DFT results

PBEsol+DMFT gives quaternary Heusler MnFeCoGa ((001)-plane biaxial strain: +1.5%, cell clamped out of plane) a calculated bandgap energy of 0.00 eV. DFT-LDA predicts that ordered In0.5Al0.5S (space group #62) has a calculated bandgap energy of 0.91 eV. HSE gives Co3Ni2 (space group #166) a calculated bandgap energy of 0.00 eV. r²SCAN gives SnPbGe3Si (space group #9) a calculated bandgap energy of 0.00 eV. PBEsol0 gives WSnS4 (space group #187) a calculated bandgap energy of 1.00 eV. HSE gives La2Lu2In2O (space group #139) a calculated bandgap energy of 0.00 eV. PBE0 gives P2S7 (space group #2) a calculated bandgap energy of 3.52 eV. HSE predicts that SrCa3Pt2Pd (space group #160) (ordered R3m structure with 25% unlike-atom pairs) has a calculated bandgap energy of 0.00 eV.